{"compound": "ordered In0.25Ga0.75Se", "space_group": "P3m1", "system": "neutral vacant In site, supercell size: 32 atoms", "method": "PBE0", "remark": "doubtful", "net spin moment of the cell [μB]": 1}
{"compound": "CaCl2", "space_group": "R-3m", "system": "S dopant on a Cl site, 1 out of 32", "method": "PBE+D3(BJ)", "net spin moment of the cell [μB]": 1, "largest spin moment on one atom [μB]": 0.623}
{"compound": "SiO2", "space_group": "P2_13", "system": "neutral vacant Si site (site 1 of 2), supercell size: 24 atoms", "method": "GGA-PBE", "net spin moment of the cell [μB]": 4, "largest spin moment on one atom [μB]": 0.711}
{"compound": "Ge2SiN4", "space_group": "P21/m", "system": "Al substituting for Ge (site 2 of 2), 1 in 8", "method": "PBEsol+D3(BJ)", "remark": "doubtful: the moment doesn't fit the electron count, so bands are partly filled on this k-mesh", "net spin moment of the cell [μB]": 0.703, "largest spin moment on one atom [μB]": 0.180}